First-principles data

BEEF-vdW on rescaled rev-vdW-DF2 geometries predicts that W in place of one Si atom 3.0 Å below the Co/Si-terminated CoSi(100) surface (remark: the same calculation in rev-vdW-DF2 missed its lab check on pure metals) has a ΔE_seg (this site minus the equivalent site at 4.4 Å depth) of -0.05 eV. r2SCAN+rVV10 gives one He atom in glassy SiO₂ (diffusion bottleneck of a single cell, in an Si9O9 ring, centered 2.24 Å from the closest atom of the guest-free glass, closest contact d(He–O) = 2.34 Å) (remark: not checked against measurements; a learned potential made the glass) an activation energy of permeability (peak of the lowest-barrier path across the glass, gas-phase reference) of 0.19 eV, an ETS − E_min for diffusion (TS: highest point of the easiest path through the glass, min: lowest-energy site) of 0.23 eV and a zero-point energy correction to the permeation barrier of 0.04 eV. ωB97M-V//ωB97X-D3(BJ) predicts that gaseous ZnCl(NEt2) (name: chloro(diethylamido)zinc) has a N 2p character of the orbital vacated on vertical ionization of 74 %, a H 1s character of the orbital vacated on vertical ionization of 18 % and a r_rms of the orbital vacated on vertical ionisation of 1.5 Å. ωB97M-V/C-PCM//B3LYP-D4 gives the transformation of HBr plus InCl₂(AsH₂)(H₂O) into AsH₃ plus InBrCl₂(H₂O) under aqueous conditions (non-ionized species at 1 mol·L⁻¹ in pure water, solvent not modeled explicitly) (remark: checked against only a few measurements) a free-energy change ΔG from reactants to products at 25 °C of -43.4 kJ/mol. detailed balance with unit sticking on optB88-vdW//rev-vdW-DF2 predicts that CH3CHCHC(CH3)O adsorbed on Mo(110) (remark: the same calculation in rev-vdW-DF2 missed its lab check on binding energies) has a log₁₀ of the desorption rate coefficient in s⁻¹ at 200 °C of -12.3, a log₁₀ of the desorption rate coefficient in s⁻¹ at 300 °C of -6.7 and a log₁₀ of the desorption rate coefficient in s⁻¹ at 400 °C of -2.8. r2SCAN-D4/SMD//B3LYP-D4 with no outer waters and a literature proton hydration energy gives the dissociation of [Ce(HO₂)₂(H₂O)₅]⁺ into [Ce(HO₂)₂(OH)(H₂O)₄] and H⁺ in aqueous solution (ligand, in any protonation state: peroxide) (remark: the same calculation in ωB97M-V/SMD missed its lab check; the method's mean absolute error on like measurements is 4.0 log units; Ce's f orbital was held fixed, which can move it by several kJ/mol) a negative base-10 logarithm of the acid dissociation constant at 25 °C of 14.3. r2SCAN predicts that an O atom (bonded to 4 In; 2.46 Å from the defect) at an O vacancy holding one H (charge +1; as H on metal; the missing O was bonded to 3 In and 1 Zn; nearest metals Zn at 2.1 Å, In at 2.1 Å, In at 2.6 Å, In at 2.8 Å and Ga at 3.0 Å) in non-crystalline InGaZnO₄ (remark: not checked against measurements; a learned potential made the glass; the structure isn't a minimum in HSE06; without the cell's charged background, about 0.2 eV higher per unit of positive charge; with the core hole its sign may differ) has an initial-state ΔBE(O 1s) vs. the O mean in the defect-free film of 0.53 eV and an initial-state ΔBE(O 1s) vs. the same atom without the defect of 0.24 eV. rev-vdW-DF2 predicts that an ordered monolayer of the carboxylic acid C12H24O2 (R-COOH → RCOO* + ½ H2, R = undecyl) on adsorbate-free Cu(111) surface (3.64 molecules per square nanometre, with 1 in the computational cell) (remark: this kind of calculation missed its lab check; such changes were mostly too negative) has a work function shift relative to the uncoated surface of -0.86 eV.